Simulation summary

Crystal  Symmetry  Case  Method  Remark  Result
clean molybdenum (110) surface  -  reaction MoCl5 → MoCl4* + Cl* at a full inhibitor layer of benzotriazole (bound by benzotriazole → C6H5N3*; 2.0 per nm²), supercell area of 1.54 nm²  rev-vdW-DF2//r2SCAN+rVV10  not checked against measurements; the inhibitors move aside, over an unknown barrier  reaction energy to the adsorbed products, relative to the separated reactants -4.14 eV
α-Al$_{2}$O$_{3}$ (0001) (hydroxylated, bridging OH: 15.3 nm⁻²)  -  C atom (in C9H24HfN3; bonded to 3 H and C; one of 3 alike) of the adsorbed product of the step O-H* + Hf(NEtMe)4 → O-Hf(NEtMe)3* + HNEtMe, surface coverage 0.73 nm⁻²  PBEsol ΔSCF on r2SCAN+rVV10 geometries  its lab check passed, but had no case like this; the product may have lower forms  binding energy E$_{b}$ of the carbon 1s level with respect to the vacuum level of the surface without adsorbates (calibrated to one measured line) 288.70 eV
adsorbed CHC on Si-terminated C54-TiSi$_{2}$(111)  -  -  r2SCAN+rVV10//rev-vdW-DF2  the same calculation in rev-vdW-DF2 missed its lab check  formation energy w.r.t. CH$_{4}$(g) + H$_{2}$(g) 3.32 eV
MoSi2  I4/mmm  free-standing 0.68 nm thick (110) film, 3 atomic layers, with 5.6 O atoms/nm² adsorbed in an ordered layer on the top face, 300 K, current along [1-1-1]  PBEsol on rescaled r2SCAN geometries  not checked against measurements  ballistic conductance per unit width for a Fermi level shift of -0.2 eV 4.29 G₀/nm; ballistic conductance per unit width for a Fermi level shift of -0.1 eV 3.44 G₀/nm; ballistic conductance per unit width for a Fermi level shift of +0.1 eV 3.83 G₀/nm; ballistic conductance per unit width for a Fermi level shift of +0.2 eV 4.28 G₀/nm
SiCl$_{2}$SiCl$_{3}$* → SiCl$_{3}$* + SiCl$_{2}$* over the Si-terminated (011) facet of IrSi (b < a < c)  -  -  harmonic transition-state theory on optB88-vdW//rev-vdW-DF2  the same calculation in rev-vdW-DF2 missed its lab check on barriers; the barrier may be too low, as DFT didn't follow the whole path  200 °C forward rate constant, log10(k/s⁻¹) 9.5; 300 °C forward rate constant, log10(k/s⁻¹) 10.1; 400 °C forward rate constant, log10(k/s⁻¹) 10.5; 300 °C reverse rate constant per site at unit coverages, log10(k/s⁻¹) -1.6
gas-phase dissociative electron attachment e⁻ + Mo(cod) → Mo⁻ + cod  -  cod: 1,5-cyclooctadiene  B2GP-PLYP-D3(BJ)//ωB97X-D3(BJ)  not checked against measurements  thermochemical threshold at 0 K 1.46 eV
bare Cu(111)  -  reaction SiPh(OMe)3 → C9H13O3Si* + H* (by C-H scission; SiPh(OMe)3 = trimethoxy(phenyl)silane), 1.48 nm² cell, gas at 10 Pa  transition-state theory on r2SCAN+rVV10  this method missed its lab check on sticking probabilities  Arrhenius E$_{a}$ of the reaction from the adsorbed state at 250 °C 1.45 eV; log10 of the attempt frequency for reaction from the adsorbed state in s⁻¹ at 250 °C 13.0; log10 of the forward rate constant from the adsorbed state (s⁻¹) at 250 °C -0.9; decadic logarithm of the reverse reaction rate constant, k in s⁻¹, at 250 °C 5.1; log10 of the reactive sticking coefficient at 250 °C -5.9
a vacancy of Se beside a vacancy of Se in the same plane in free-standing monolayer GaSe  -  -  r2SCAN+rVV10 + spin-orbit coupling  such values missed their lab check  ε(-1/0) − E$_{v}$ 1.39 eV; E$_{c}$ − ε(-1/0) 1.18 eV; absolute (0/-1) transition level (vacuum level = 0) -4.67 eV; ε(-2/-1) − E$_{v}$ 2.33 eV; E$_{c}$ − ε(-2/-1) 0.24 eV; absolute (-1/-2) transition level (vacuum level = 0) -3.73 eV
gaseous TiCl3(OMe)⁻  -  doublet, anion of: trichloro(methoxo)titanium  ωB97X-D3(BJ)  -  widest Cl–Ti–O angle 119 deg
gas-phase reaction NbCl5 + SiH4 → NbHCl4 + SiH3Cl  -  -  transition-state theory on PBE0-D3(BJ)  not checked against measurements  log10 k$_{eff}$ (s⁻¹) per molecule at 100 Pa co-reactant pressure and 200 °C -4.2; log10 k$_{eff}$ (s⁻¹) per molecule at 100 Pa co-reactant pressure and 300 °C -2.9; log10 k$_{eff}$ (s⁻¹) per molecule at 100 Pa co-reactant pressure and 400 °C -2.0
CH$_{3}$CCH adsorbed on Ni-terminated δ-Ni$_{2}$Si(100) (axes b < a < c)  -  -  rev-vdW-DF2  this method missed its lab check on binding energies  adsorption free energy in the harmonic approximation at 200 °C and 10 Pa -0.69 eV; adsorption free energy in the harmonic approximation at 300 °C and 10 Pa -0.42 eV; adsorption free energy in the harmonic approximation at 400 °C and 10 Pa -0.16 eV
cyclo[CH(CH$_{2}$CH$_{3}$)CH$_{2}$CH$_{2}$CH$_{2}$CH$_{2}$](a) → cyclo[C(CH$_{2}$CH$_{3}$)CH$_{2}$CH$_{2}$CH$_{2}$CH$_{2}$](a) + H(a) step on a NiSi$_{2}$(111) slab with Si termination  -  -  rev-vdW-DF2  not checked against measurements  reaction energy with each species adsorbed separately -0.25 eV